Calculated properties

r2SCAN+rVV10 predicts that a lone Cu adatom on Cl/Si(111) with every first-layer Si atom bearing one Cl has a closest Cl separation at the energetically most favourable adsorption site of 2.31 angstrom, a height above the topmost atom of the clean surface at the most stable adsorption site of -0.47 angstrom and an absolute Hirshfeld spin moment of the adatom at its most stable site of 0.03 μ_B.
r2SCAN+rVV10 gives a single Cu adatom on Cu(111) at an Cl coverage of 0.25 ML (remark: the added element's arrangement is assumed) a dTS(ad–Cl), shortest, lowest-barrier hop of 2.22 angstrom, a height h at the TS of the most favorable hop, above the top atom of the clean surface of 0.27 angstrom, a QTAIM (Bader) charge at the saddle point of the lowest-barrier hop of 0.64 e and an absolute Hirshfeld spin moment of the adatom at the saddle point of the easiest hop of 0.00 μ_B.